Computed values

Formula	Space group	Method	Result
Y6(NH2)2As5	C2/m	r2SCAN+D4	theoretical VBM–CBM gap 0.00 eV
Ti5V4C6(201) slab	C2/m	DFT-r2SCAN	surface energy σ 2.31 J/m^2